Q: What does PET-OMat-S (machine-learned potential) give for B2 TiRu?
A: The polycrystalline longitudinal sound velocity is 6.442 km s⁻¹, the speed of sound (shear waves, polycrystal) is 3.581 km s⁻¹ and the θ_D from elastic constants is 485.6 K.

Q: What does PET-MAD-S 1.6 (machine-learned potential) give for Cu4Zn5 in I4/mmm, no. 139 (-1% biaxial strain in the (001) plane) (remark: doubtful: it relaxed to a cell whose proportions differ from the given one's by over 8%)?
A: The strain energy per atom is 0.698 meV/atom and the average in-plane normal stress (+ tensile, − compressive) is -0.927 GPa.